monoclinic copper germanate (P2_1/c, No. 14), (001) plane strained biaxially by -1.5%
functional: DFT-PBEsol
density of states N(E) averaged over approximately EF ± 0.4 eV: 0.435 states/eV per atom
energy difference ΔE with respect to the unstrained lattice: 3.807 meV/atom
mean in-plane stress (negative in compression): -3.660 GPa

tetragonal CoNiGa2 (P4/mmm, No. 123), P4/mmm-type order, 11% pairs of dissimilar atoms
functional: DFT-HSE06
density of states N(E) averaged over approximately EF ± 0.4 eV: 0.306 states/eV per atom
spin polarisation of the electronic states near the Fermi level: -15.75 %
highest spin moment of any atom: 1.279 μB

monoclinic LaCe2Sn3Bi6 (C2/m, No. 12), under uniaxial strain of +3% in the [010] direction
functional: r2SCAN+D3(BJ)
density of states N(E) averaged over approximately EF ± 0.4 eV: 1.389 states/eV per atom

monoclinic Ti7Fe4Co2 (C2/m, No. 12), P = 12 GPa
functional: DFT-r2SCAN
remark: doubtful: it relaxed to a cell whose proportions differ from the given one's by over 8%
density of states N(E) averaged over approximately EF ± 0.4 eV: 0.897 states/eV per atom
spin polarisation of the electronic states near the Fermi level: -2.51 %
highest spin moment of any atom: 2.055 μB